HSE12s gives a (11-20) slab of rhombohedral LaYGeSe (R3m) (4.2 Å film) (remark: doubtful: it includes the strain energy of another functional's geometry) a specific surface energy of 0.97 J/m2. r2SCAN+D3(BJ)-ATM+SOC predicts that a neutral vacant Ag site in tetragonal HfPd2Ag (P4/mmm) (32-atom cell) has a DOS near EF (about ±0.4 eV) of 0.343 states/eV per atom. HSE06@PBE predicts that a (11-20) slab of rhombohedral SnGeSeTe (R3m) (8.4 Å film) has an EA of 3.86 eV. DFT (r2SCAN) gives Ge at the Re position in cubic ReSTe (F-43m) (1 in 16) (remark: doubtful) a substitutional energy of 1.65 eV. DFT (PBEsol) predicts that a neutral vacant As site in tetragonal LaZrAs (P4/nmm) (24-atom cell, from the pure elements) has a defect formation enthalpy ΔHf of 4.70 eV. hybrid DFT (HSE06) gives Sn at the Sb position in monoclinic Na2ScSbSe4 (P2/m) (1 in 4) (remark: doubtful: it includes the strain energy of another functional's geometry) a substitutional energy of 0.01 eV. DFT (r2SCAN) predicts that tetragonal GaAl4N2P3 (I-4m2) has a lattice parameter along the a axis of 3.581 Å, a length of lattice vector c of 24.58 Å, a density ρ of 3.146 g/cm³, a mean nearest-neighbor separation of 2.122 Å and a shortest nearest-neighbor distance of 2.005 Å. rev-vdW-DF2 gives Tl at the Al position in trigonal AuAl (P-31m) (1 in 18) (remark: doubtful: it includes the strain energy of another functional's geometry) a substitutional energy of 1.68 eV. r2SCAN+SOC predicts that S at the Se position (site 1 of 3) in monoclinic arsenic triselenide (P21/c) (1 in 24) (remark: doubtful: it includes the strain energy of another functional's geometry) has a substitutional energy of -0.12 eV. hybrid DFT (HSE06) gives Mn at the Ti position (next to 6 Ge) in hexagonal Ti3SiGe2 (P63/mmc) (1 in 18) a DOS near EF (about ±0.4 eV) of 0.255 states/eV per atom, a spin polarization around the Fermi energy of 6.43 %, a total spin magnetic moment of the cell of 3.136 Bohr magnetons and a largest on-site spin moment of 3.771 Bohr magnetons. PET-OMat-S (machine-learned potential) predicts that Ru at the Ta position (site 1 of 3) in trigonal Ta3Nb2C2N3 (P3m1) (1 in 12) has a substitutional energy of 2.16 eV. SCAN+rVV10 predicts that trigonal GaAl5As4Sb2 (P3m1) has a calculated occupied-unoccupied gap of 0.078 eV. DFT-LDA predicts that rhombohedral Cd3InAlO6 (R3m) has a calculated occupied-unoccupied gap of 0.097 eV. HSE06+D3(BJ) predicts that Pb at the As position (next to 3 Se) in triclinic As2SSe2 (P-1) (1 in 12) (remark: doubtful: it includes the strain energy of another functional's geometry) has a substitutional energy of -0.10 eV. hybrid DFT (HSE06) gives tetragonal Fr4TlF5 (I4) a lattice parameter along the a axis of 9.599 Å and a length of lattice vector c of 6.232 Å. SevenNet-l3i5 (machine-learned potential) predicts that cubic protactinium dioxide (PaO2) (Fm-3m) has a formation energy of -3.57 eV/atom. HISS gives monoclinic InAl5P2As4 (Pm) a calculated largest Eg near the Fermi energy of 1.910 eV and a calculated occupied-unoccupied gap of 1.910 eV. DFT (r2SCAN) gives a neutral vacant Sr site (site 2 of 2) in tetragonal Sr5Cu2O8 (I4/mmm) (45-atom cell) a total spin magnetic moment of the cell of 1.966 Bohr magnetons and a largest on-site spin moment of 0.230 Bohr magnetons. DFT (PBEsol) gives a (001) slab of monoclinic RbZnI3 (C2/m) (11.7 Å film) an EA of 2.50 eV. vdW-DF3-opt2 gives a neutral Mg-on-Au antisite defect (9-fold site) in hexagonal SrMg6Au4 (P-6m2) (33-atom cell) a DOS near EF (about ±0.4 eV) of 0.450 states/eV per atom. DFT (PBEsol) gives a (100) slab of tetragonal HoAu2 (I4/mmm) (3.7 Å film) (remark: doubtful) a DOS near EF (about ±0.2 eV) of 1.369 states/eV per atom. DFT-LDA gives the (001) surface of BaMoO4 (P21/m) (14.9 Å film) a calculated band gap of 4.13 eV. Experimentally, bulk BaMoO4 (scheelite, I41/a) has an optical gap of 4.47 eV (powder, ball-milled 30 min at 850 rpm, crystallite size 27 nm, UV-Vis absorption). hybrid DFT (HSE06) gives the (110) surface of K4AgCl5 (I4) (13.5 Å film) an E_vac − E_VBM of 5.51 eV. DFT (PBEsol) gives a (010) slab of monoclinic Sr2Ga2Al (C2/m) (9.2 Å film) a DOS near EF (about ±0.2 eV) of 0.705 states/eV per atom.